Simulation summary

According to TM, the (11-20) surface of In2AuCoSb2 (R-3m) (8.9 Å film) has a theoretical VBM–CBM gap of 0.0 eV.
At the HSE12s level, C1 Sn1 Ta1 Zr1 (No. 164) shows a theoretical VBM–CBM gap of 0.0 eV.
At the HSE12s level, the (11-20) facet of F6 K1 Rh1 (No. 148) (t_film = 7.5 Å) shows a theoretical VBM–CBM gap of 2.6 eV.
At the DFT (PBEsol) level, the (11-20) surface of Co2PdNi4 (R-3m) (6.3 Å film) shows a theoretical VBM–CBM gap of 0.0 eV.
At the HSE06 hybrid DFT level, the (100) facet of Ba1 Rh2 Zn2 (No. 139) (t_film = 11.2 Å) shows a theoretical VBM–CBM gap of 0.0 eV.
According to AM05, the (100) facet of B2 Ta2 W1 (No. 127) (t_film = 9.1 Å) has a theoretical VBM–CBM gap of 0.0 eV.
According to HSE06 hybrid DFT, Al2 Co1 Cu1 (No. 67) has a theoretical VBM–CBM gap of 0.0 eV.
At the HSE12s level, Cr2 N5 Zr3 (No. 12) shows a theoretical VBM–CBM gap of 0.0 eV.